We ran BLYP on In₂Se (indium(I) selenide) [#166] (at the lattice parameters of In₂S) and found that its near-Fermi-level density of states (DOS, window half-width ≈ 0.2 eV) is 0.145 states/eV per atom.
When Sc6Ga2C [Fm-3m] is calculated with HSE, the theoretical VBM–CBM gap is 0.0 eV.
We ran r²SCAN on Ba2OsBiO6 [R-3] (+1.5% uniaxial strain along [1-100]) (remark: not the ground state; without LO-TO splitting) and found that its highest-frequency Γ mode without LO–TO splitting is 728 cm-1.
We ran HISS on Sn₄PbTe₅ [#166] (remark: doubtful) and found that its me* is 0.13 m_e.
We ran HISS on wurtzite-derived zinc silicon nitride ((001) biaxial strain, ε = +1%) and found that its theoretical min. direct gap is 6.013 eV.
When IrTiSr [#129] is calculated with GGA-PBEsol, the mean atomic volume is 24 A^3/atom.
We ran LDA on Ag₃Pd [#194] and found that its E_form is 0.0 eV atom⁻¹.
We ran SevenNet-0 (machine-learned potential) on Cu₃Li [#221] (sheared by +2.4% between the [110] and [001] axes) (remark: without LO-TO splitting) and found that its highest-frequency Γ mode without LO–TO splitting is 449 cm-1.
We ran GGA-PBEsol on PbIrF6 [R-3] and found that its net magnetic moment μ is 0.1 Bohr magnetons per atom.
When AlGaSc [#129] is calculated with GGA-PBEsol (remark: doubtful), the intraband plasma frequency ωp (E ∥ ab) is 4.506 eV.
We ran r²SCAN on Sn₂Ir₃CoSc₆ [#107] and found that its mean atomic volume is 19 A^3/atom.
We ran GGA-PBEsol on AlGaMgO₄ [#74] (at the lattice parameters of MgInAlO₄) and found that its lowest optical-branch frequency at the BZ center (negative for an imaginary mode) is 138.0 cm-1.